DFT results

Ti-on-Mo substitution at the tetragonal-MoSi2(110)/3C-SiC(111) coincidence interface, Si-terminated on the SiC side, solute replacing Mo, d = 1.2 Å from the interface plane, solute density 1/0.71 nm⁻², coincidence cell 4:9, twist 0.1°, ε(SiC) = -2%, -2.3% by r²SCAN (remark: not checked against measurements; an idealized interface, with no sites tried inside the SiC) => segregation energy from a substitutional site in bulk MoSi2 (negative if bound) -0.33 eV
hydroxylated (-111) surface of monoclinic ZrO2 with 4.5 bridging OH groups per nm², surface Zr atom (bonded to 6 O, and to N of the adsorbate; 1.4 Å below the adsorbate-free surface's top heavy atom; one of 2 alike) beside intact adsorbed Ti(NMe2)4, surface coverage 0.75 nm⁻² by PBEsol ΔSCF on r2SCAN+rVV10 geometries (remark: its lab check passed, but had no case like this; a bond of the surface opens; less sure for a transition metal in a compound) => core-level Zr 3d5/2 binding-energy shift (relative to the substrate's own line) -0.28 eV
reduced-density amorphous InGaZnO4 (ρ = 4.75 g cm⁻³), Zn atom (neighbours O at 1.86, 1.93, 2.05 and 2.08 Å; nearest metal In at 2.84 Å; 2.71 Å from the defect) at an O vacancy (charge +2; the missing O was bonded to 2 Ga and 2 Zn; nearest metals Ga at 1.7 Å, Zn at 2.1 Å, Ga at 2.5 Å, Zn at 2.7 Å and Ga at 3.1 Å) by LAK on r2SCAN geometries (remark: such values missed their lab check; a learned potential made the glass; includes a lasting rearrangement of the glass) => quadrupole coupling C_Q of ⁶⁷Zn -26.6 MHz, field-gradient asymmetry η 0.68
hydroxylated β-Ga2O3(010), with 5.8 terminal OH and 5.8 bridging OH per nm², C atom (in C3H9Si; bonded to 3 H and Si; one of 3 alike) of reacted SiMe3Cl (split into C3H9Si (on O) and Cl (on Ga)), coverage 0.73 per nm² by r2SCAN+rVV10 (remark: other products may be lower) => bond length C-H 1.09 Å, bond length C-Si 1.85 Å, height above the adsorbate-free surface's top heavy atom 2.1 Å